DFT results

adsorbed BF<sub>3</sub> on bare Pd(111), coverage 0.95 per nm², intact | r2SCAN+rVV10 | smallest interatomic distance between non-bonded adsorbate F and surface Pd atoms 2.96 Å | largest change in B-F bond length on adsorption 0.005 Å